With r2SCAN+rVV10, we obtain for Eu₃AsBr₃ [Pm3̄m, no. 221] a largest atomic moment of 6.86 μB, a magnetisation of 1.09 T, a size of the spin polarisation at Fermi level of 100 % and a lead of parallel spins over the best other order of 16 meV per magnetic atom.
Calculations on InScRb₂F₆ [Fm3̄m, no. 225] with DFT-r2SCAN yield a formation energy of -3.25 eV per atom.
Calculations on TlLiCs₂Cl₆ [Fm3̄m, no. 225] with r2SCAN+rVV10 yield a net magnetic moment of 0.00 μB per atom.
With DFT-r2SCAN, we obtain for CrRh [P63/mmc] a volume of 13.7 Å³ per atom.